Relaxed structures from a DFT study of the aqueous cleavage of the Zr-O bond of Zr(OH)3-OZr(OH)3 (a cluster model of ZrO2) by acid hydrolysis with H3O⁺; 1 further explicit water, hydrolysis

They can include metastable forms and fragments. Learned potentials proposed many of the starting structures.

The reactants' complex (11 H, 9 O and 2 Zr atoms, charge +1, singlet), relaxed in B3LYP-D4 in a continuum of water:
22
pbc="F F F"
O 2.688 -0.757 -0.222
Zr 2.12 1.163 -0.453
O 3.464 2.56 -0.06
O 1.249 1.178 -2.27
O 0.537 1.2 0.69
Zr -1.104 0.076 0.845
O -1.107 -0.383 2.774
O -2.585 1.387 0.853
O -1.107 0.119 -1.484
O 0.274 -1.756 0.449
O -2.633 -1.595 0.287
H 3.508 -1.088 0.172
H 3.49 3.267 0.6
H 1.296 1.875 -2.94
H -0.606 -0.989 3.336
H -3.099 1.875 0.197
H -0.295 0.498 -1.922
H -2.406 -2.52 0.477
H 1.216 -1.528 0.209
H -0.014 -2.437 -0.18
H -3.537 -1.465 0.619
H -1.349 -0.68 -1.977

The products' complex (11 H, 9 O and 2 Zr atoms, charge +1, singlet), relaxed in B3LYP-D4 in a continuum of water:
22
pbc="F F F"
O 0.834 -2.075 -0.827
Zr 1.656 -0.447 -1.703
O 3.033 -0.897 -3.038
O 0.073 0.523 -2.462
O 2.299 0.672 -0.226
Zr -1.071 0.643 1.545
O -2.872 1.341 1.964
O -0.365 0.278 3.329
O -0.764 -1.504 1.108
O 0.217 2.059 0.969
O -1.759 0.537 -0.599
H 0.821 -2.972 -1.192
H 3.977 -0.68 -3.054
H -0.118 0.794 -3.371
H -3.264 1.358 2.85
H -0.081 -0.291 4.053
H -0.515 -2.056 1.868
H -1.105 0.557 -1.367
H -0.034 2.801 0.397
H 1.651 1.238 0.26
H -2.454 -0.098 -0.835
H -0.16 -1.78 0.331
